{"compound": "entrance-channel complex of the gas-phase Si(OCH3)3(CH2CH2CH3) + Si(O)(OSiH3)3 → Si(OCH3)3(CHCH2CH3) + Si(OH)(OSiH3)3 reaction", "system": "doublet; second reactant: a molecular model of a non-bridging oxygen, which is an Si-O radical; surface modeled: silica", "method": "ωB97X-D3(BJ)", "entropy difference ΔS vs. free reactants (298 K, 1 bar) [J/(mol K)]": -231.1, "Hirshfeld partial charge summed over the first reactant's atoms [e]": 0.13, "α minus β electron population on the first reactant's atoms": 0.07}
{"compound": "the gas-phase dissociative electron attachment e⁻ + SnHBr → SnBr⁻ + H", "method": "CCSD(T)//ωB97X-D3(BJ)", "remark": "not checked against measurements", "thermochemical threshold Eth(0 K) [eV]": 1.06}
{"compound": "electron-attachment-induced GeH3 loss from gas-phase Zn(GeH3)Cl giving ZnCl⁻", "method": "B2GP-PLYP-D3(BJ)//ωB97X-D3(BJ)", "remark": "not checked against measurements", "thermochemical threshold Eth(0 K) [eV]": 0.88}
{"compound": "AlCo", "space_group": "Pm-3m, #221", "system": "O interstitial defect (O_i), lowest-energy site, O coordinated by 2 Co and 4 Al, O from H2O with H2 as by-product", "method": "RPBE on rescaled r2SCAN geometries", "remark": "not checked against measurements; run without spin, though r2SCAN would give the crystal moments", "heat of solution without zero-point correction [eV]": 2.75, "ZPE-corrected solution energy (ZPE from r2SCAN) [eV]": 2.53}
{"compound": "the gas-phase reaction HfCp(NMe2)3 → Hf(NMe2)3 + Cp", "method": "r2SCAN-D4//PBE0-D3(BJ)", "remark": "not checked against measurements", "BDE at 298 K [kJ/mol]": 395.7}
{"compound": "gaseous TiCpF⁺", "system": "cation of: (cyclopentadienyl)fluorotitanium", "method": "ωB97M-V//ωB97X-D3(BJ)", "ground state multiplicity M": 2}
{"compound": "amorphous SiO2 film surface with an areal OH density of 4.1/nm²", "system": "reaction O-H* + Ru(cymene)(chd) → O-Ru(cymene)(chd·H)* (Ru(cymene)(chd) = (1,3-cyclohexadiene)(p-cymene)ruthenium), 1.45 nm² surface unit cell, gas-phase pressure of 10 Pa", "method": "transition-state theory on r2SCAN+rVV10", "remark": "this method missed its lab check on sticking probabilities; a lower path may exist; one patch of a glass that a learned potential made; the product can fall back, so it assumes a further step that takes 1 s; the saddle may be that of another motion; the slab has a lower form", "lg(r_net / s⁻¹) per site, competing pathways excluded, T = 150 °C": -3.0, "lg(r_net / s⁻¹) per site, competing pathways excluded, T = 250 °C": -5.5, "lg(r_net / s⁻¹) per site, competing pathways excluded, T = 350 °C": -7.2, "lg(r_net / s⁻¹) per site, competing pathways excluded, T = 450 °C": -8.5}
{"compound": "gaseous RhOI", "system": "name: iodooxorhodium", "method": "ωB97M-V//ωB97X-D3(BJ)", "remark": "not checked against measurements; a ground state's spin is unsure", "IP_ad [eV]": 9.14}
{"compound": "wurtzite AlN doped with 33.3% Y on the cation sites", "system": "(0001) film, in-plane biaxial strain +2%, a single quasi-random Al32Y16N48 configuration", "method": "r2SCAN+rVV10", "remark": "this method missed its lab check", "electromechanical coupling factor kt² [%]": 17.2}
{"compound": "isolated neutral N–Rh atom pair", "system": "state: lowest found, energy reference: free atoms", "method": "scalar-relativistic ωB97M-V", "remark": "not checked against measurements", "pair interaction energy at an interatomic distance of 0.15 Å [eV]": 10327.6, "pair interaction energy at an interatomic distance of 0.2 Å [eV]": 6066.8, "pair interaction energy at an interatomic distance of 0.25 Å [eV]": 3804.1, "pair interaction energy at an interatomic distance of 0.3 Å [eV]": 2482.4, "pair interaction energy at an interatomic distance of 0.35 Å [eV]": 1685.5, "pair interaction energy at an interatomic distance of 0.4 Å [eV]": 1188.5}
{"compound": "3-atom Ti cluster on bare TiN(111), ending in Ti", "system": "most favorable adsorption geometry found, cluster unreacted with the surface", "method": "RPBE", "remark": "the same calculation in r2SCAN+rVV10 missed its lab check; the program warned about an electronic state; the slab's magnetism may be an artefact", "per-atom dissociation energy of the supported cluster into isolated adatoms [eV]": 0.26, "binding energy of one atom to the rest of the adsorbed cluster, relative to an isolated adatom (positive if bound) [eV]": 0.68}
{"compound": "the reaction HCO* → CO* + H* on Si-terminated NiSi2(111)", "method": "optB88-vdW//rev-vdW-DF2", "remark": "not checked against measurements", "surface reaction energy ΔE, each adsorbate in its own cell [eV]": 0.47}
{"compound": "the gas-phase dissociation IrBr(CO)2 → Ir(CO)2 + Br", "method": "CCSD(T)//ωB97X-D3(BJ)", "remark": "not checked against measurements; includes a large, rough spin-orbit shift", "bond dissociation energy (BDE) at 0 K [eV]": 3.41}
{"compound": "free-standing (110) film of 16 cation layers cut from zinc blende (F-43m) AlN", "system": "hkl relative to a 4.4 Å × 4.4 Å × 4.4 Å cell, unpassivated", "method": "r2SCAN+rVV10", "remark": "not checked against measurements", "⟨q_Bader⟩ of cations in cation layer 7 (surface layer = 1, average of both faces) [e]": 2.41, "⟨q_Bader⟩ of cations in cation layer 8 (surface layer = 1, average of both faces) [e]": 2.41}
{"compound": "clean RuAl(110) surface", "system": "surface Ru atom (bonded to 6 Al and 4 Ru, and to 2 C of the adsorbate; 0.2 Å above the adsorbate-free surface's top heavy atom) beside intact adsorbed C2H4, coverage = 1.00/nm2", "method": "r2SCAN ΔSCF on r2SCAN+rVV10 geometries", "remark": "its lab check passed, but had no case like this; its calibration, in a metal, may not carry over", "Ru 3d5/2 binding energy (referenced to the Fermi level, calibrated to one measured line) [eV]": 279.03}
{"compound": "reaction Ru(dmpd)* + O* → Ru(CH3C(CH)CHC(CH2)CH3)* + OH* on Ru(0001)", "system": "dmpd: 2,4-dimethylpentadienyl", "method": "r2SCAN+rVV10//rev-vdW-DF2", "remark": "the same calculation in rev-vdW-DF2 missed its lab check", "ΔE‡ from the separately adsorbed reactants [eV]": 2.08}
{"compound": "gas-phase reaction SeMe → Se + Me", "method": "a collision-limit estimate on r2SCAN-D4//PBE0-D3(BJ)", "remark": "not checked against measurements", "log10 k∞ (s⁻¹), upper bound, 200 °C": -12.1, "log10 k∞ (s⁻¹), upper bound, 300 °C": -7.1, "log10 k∞ (s⁻¹), upper bound, 400 °C": -3.7}
{"compound": "gas-phase reaction MoO2Br2 + Si(OCH3)(OSiH3)3 → MoO2(CH3O)Br + SiBr(OSiH3)3", "system": "second reactant: a molecular model of a methoxy group; surface modeled: silica", "method": "r2SCAN-D4//ωB97X-D3(BJ)", "remark": "not checked against measurements; part of the path wasn't followed, so the barrier may be higher", "enthalpy change from the separated reactants to the singlet activated complex at 298 K [kJ/mol]": 70.6}
{"compound": "In-Ga-Zn oxide (amorphous, 4:2:3 metal atomic ratio)", "system": "O atom (neighbours Zn at 2.00 Å (which has 5 O), In at 2.10 Å (4 O), In at 2.30 Å (5 O), In at 2.31 Å (5 O); 2.6 Å from the defect) at an O vacancy (charge 0; the missing O was bonded to 1 In, 1 Ga and 1 Zn; nearest metals Ga at 1.6 Å, Zn at 1.7 Å, In at 2.3 Å, In at 3.0 Å and Zn at 3.1 Å)", "method": "HSE06 on r2SCAN geometries", "remark": "such values missed their lab check; a learned potential made the glass", "¹⁷O quadrupolar coupling constant C_Q [MHz]": -3.46, "EFG asymmetry parameter η": 0.28}
{"compound": "surface reaction Al(CH3CH(CH2)CH3)3Cl(ads) + Ti(CH3)Cl2(ads) → Al(CH3CH(CH2)CH3)2Cl(ads) + Ti(CH3CH(CH2)CH3)(CH3)Cl2(ads) on Al3Ti(110) with Al termination", "method": "harmonic transition-state theory on rev-vdW-DF2", "remark": "this method missed its lab check on barriers", "log10 of the forward rate constant in site⁻¹ s⁻¹ at 200 °C and unit coverages": 0.9, "log10 of the forward rate constant in site⁻¹ s⁻¹ at 300 °C and unit coverages": 2.8, "log10 of the forward rate constant in site⁻¹ s⁻¹ at 400 °C and unit coverages": 4.0, "lg(k_rev/s⁻¹) at 300 °C, site-normalised, unit coverages": -1.4}
{"compound": "O vacancy in TaN(001)/a-HfO2/TaN(001)", "system": "site coordinated to 2 Hf and 1 Ta, 1.9 Å from the electrode's surface plane at interface 2, 8.0×10¹³ cm⁻²", "method": "HSE06", "remark": "one site in one model; the defect moves or rebonds away from this site", "ΔN_Bader of the electrode due to the defect (positive for electrons gained)": 1.03}
{"compound": "hydrogenated amorphous silicon nitride (SiN:H) with 20% H (modelled as Si44N62H26)", "system": "reaction Si-H + H2O → Si-OH + H2 of one molecule with one Si-H bond, at one 1.49 Å bond picked for a low transition state, with the attacked Si bonded to 1 H and 3 N, and the leaving H to 1 Si", "method": "rev-vdW-DF2 on r2SCAN+rVV10 geometries", "remark": "the same calculation in r2SCAN+rVV10 missed its lab check on reaction energies; the glass is a bond-switching model", "reaction energy ΔE (from the isolated molecule and bare glass, byproduct released as gas, negative if favorable) [eV]": -1.30}
{"compound": "vacancy-compensated Y-doped Pca2₁ ZrO2, Y on 6.25% of cation sites and vacancies on 1.56% of O sites", "system": "ε_biax = -1%, (001) film, one Zr30Y2O63 SQS, monodomain, axes: 1 long, 3 along P (P = 0 in fluorite)", "method": "LDA", "remark": "not checked against measurements", "stiffness tensor element c44 [GPa]": 81, "stiffness tensor element c55 [GPa]": 83, "stiffness tensor element c66 [GPa]": 121}
{"compound": "gas-phase reaction ZrCl4(PH3) → ZrCl4 + PH3", "method": "PBE0-D3(BJ)", "remark": "not checked against measurements", "BDE at 298 K [kJ/mol]": 44.9, "entropy of reaction at 298 K and 1 bar [J/(mol K)]": 132}
{"compound": "amorphous In-Ga-Zn oxide (In:Ga:Zn = 2:2:1)", "system": "Ga atom (bonded to 5 O; 3.86 Å from the defect) at interstitial H (charge +1; as a hydroxyl; nearest metals Ga at 2.5 Å, In at 2.7 Å, Ga at 2.8 Å, Zn at 2.8 Å and In at 2.9 Å)", "method": "r²SCAN", "remark": "such values missed their lab check; a learned potential made the glass", "NQCC C_Q for Ga-71 [MHz]": -4.1, "EFG asymmetry parameter η": 0.71}
{"compound": "Rh", "space_group": "Fm-3m, #225", "system": "vacancy-mediated Nb diffusion on the Rh sublattice, path: the lowest for long-range travel", "method": "r²SCAN", "remark": "a rival form or path lies close; the same calculation in PBEsol missed its lab check", "migration volume (positive if pressure raises the barrier) [Å³]": 3.0, "dE_m/dε for in-plane biaxial strain, (111) plane (ε > 0 in tension, min. over orientations) [meV/%]": -101, "strain derivative of the migration barrier for biaxial strain in the (111) plane (tensile positive), maximum over orientations [meV/%]": -52, "lower limit over orientations of the slope of hopping barrier versus tensile strain, uniaxial loading along [100] [meV/%]": -132, "maximum strain derivative of the migration barrier over orientations, uniaxial stress along [100] (tensile strain positive) [meV/%]": 52}
{"compound": "bare molybdenum(110)", "system": "reaction [C4H9S]* + MoOF4 → F* + [C4H9S]MoOF3* at a full inhibitor layer of butanethiol (bound by BuSH → C4H9S* + ½ H2; 5.9 per nm²), less one molecule per cell,, 1.54 nm² surface unit cell, gas-phase pressure of 10 Pa", "method": "transition-state theory on rev-vdW-DF2//r2SCAN+rVV10", "remark": "not checked against measurements; a structure isn't fully relaxed; from a constrained structure, not a true saddle; its electronic state is in doubt; the adsorbed precursor is ionized, so this holds only at about one per cell; the top may be a constrained point on the way into the layer; with estimated vibrations", "lg(r_net / s⁻¹) per site, competing pathways excluded, T = 250 °C": 4.2, "lg(r_net / s⁻¹) per site, competing pathways excluded, T = 400 °C": 4.2, "lg(r_net / s⁻¹) per site, competing pathways excluded, T = 550 °C": 3.8}
{"compound": "hydroxylated monoclinic ZrO2(-111), with 4.5 bridging OH per nm²", "system": "reaction MoCl5 → MoCl4* + Cl* at a full inhibitor layer of aniline (bound by aniline + OH* → C6H6N* + H2O; 2.3 per nm²), 1.33 nm² cell", "method": "r2SCAN+rVV10", "remark": "not checked against measurements; other bonds change too", "reaction energy from the separated reactants to the adsorbed products [eV]": -1.84}
{"compound": "bare copper(111)", "system": "tetrakis(dimethylamido)hafnium adsorbed on a full inhibitor layer of butanethiol (bound by BuSH → C4H9S* + ½ H2; 6.1 per nm²), less one molecule per cell,, 1.48 nm² supercell", "method": "transition-state theory on optB88-vdW//r2SCAN+rVV10", "remark": "not checked against measurements; with estimated vibrations", "log10 of the molecular desorption rate constant in s⁻¹ at 150 °C": 9.3, "log10 of the molecular desorption rate constant in s⁻¹ at 250 °C": 11.2, "log10 of the molecular desorption rate constant in s⁻¹ at 350 °C": 12.4}
{"compound": "bare (001) face of tetragonal-phase SrTiO3, terminated by a SrO plane", "system": "etch step HF(g) → F (on 2 Sr) + H (on 1 O) (HF splitting its H-F bond, starting over Sr and O), 1.21 nm² surface cell", "method": "HSE06-D3(BJ)//r2SCAN+rVV10", "remark": "not checked against measurements", "ΔE from the separated reactants to the product [eV]": -2.26}
{"compound": "InGaZnO4 in the amorphous phase", "system": "Ga atom (neighbours O at 1.82, 1.83, 1.85 and 1.91 Å; nearest metal In at 2.92 Å; 2.92 Å from the defect) at interstitial H (charge 0; as H on metal; nearest metals Zn at 1.7 Å, Zn at 2.7 Å, Zn at 2.8 Å, Ga at 2.9 Å and Zn at 3.0 Å)", "method": "r²SCAN", "remark": "a learned potential made the glass; this form is never the stable one in HSE06", "s contribution to the local spin moment in the PAW sphere [electrons]": -0.001, "α minus β p-electron population in the atom's PAW sphere [electrons]": -0.001, "l = 2 spin population in the atom's PAW augmentation sphere [electrons]": 0.000}
{"compound": "β-Si3N4(0001) with 6.0 NH2 and 6.0 NH per nm²", "system": "reaction N-H* + N-SiH2(NEt2)* → (N)2SiH2* + HNEt2 (later ligand exchange; following N-H* + SiH2(NEt2)2 → N-SiH2(NEt2)* + HNEt2; the grafted Si is bonded to one NH of the surface), 1.50 nm² cell", "method": "ωB97M-V//r2SCAN+rVV10", "remark": "not checked against measurements", "energy change of reaction, final state = separated products [eV]": 0.66, "ΔE(ads. products), pre-desorption reaction energy [eV]": 0.24, "desorption energy E_des (gaseous product) [eV]": 0.42}